With HSE06 on r2SCAN geometries, we obtain for an In atom (neighbours O at 2.12, 2.13, 2.13, 2.16, 2.28 and 2.35 Å; nearest metal Zn at 2.95 Å; 5.66 Å from the defect) at an O vacancy holding one H (charge 0; as H on metal; the missing O was bonded to 1 Ga and 2 Zn; nearest metals Ga at 1.7 Å, Zn at 2.1 Å, In at 2.6 Å, Zn at 3.0 Å and Zn at 3.4 Å) in am-InGaZnO4 (remark: not checked against measurements; a learned potential made the glass; this method's Ga and In couplings were 30 to 70% too small in two measured radicals; the isotropic part lacks core polarization; this form is never the stable one in HSE06) an isotropic ¹¹⁵In hyperfine coupling of 55.1 MHz, a principal ¹¹⁵In hyperfine value (smallest in size) of 54.0 MHz, a principal ¹¹⁵In hyperfine value (middle in size) of 54.7 MHz and a principal ¹¹⁵In hyperfine value (largest in size) of 56.6 MHz.